Simulation summary

Compound	Symmetry	Functional	Theoretical energy gap [eV]
MoReS2Te2	#156	optB88-vdW	0.00
HgBi3	Pm-3m	DFT-LDA	0.00